DFT results

- Sn₂CdPbTe₄ (space group No. 74): LDA density of states within about 0.4 eV of the Fermi energy 0.248 states/eV per atom
- Pb₃MgSe₂Te₂ (space group No. 160), -3% biaxial strain in (101̄0), no Poisson relaxation: r²SCAN harmonic average of the effective mass of holes over crystal directions 0.146 mₑ, energy relative to the unstrained structure 20.32 meV per atom, direction-averaged in-plane stress σip (positive for tension) -3.889 GPa
- Au₃Ta₂ (space group No. 139): GGA-PBEsol ΔEf -0.10 eV atom⁻¹
- ordered Mg₀.₂₅Zn₀.₇₅S₀.₂₅Se₀.₇₅ (space group No. 156): SG4 K0 63 GPa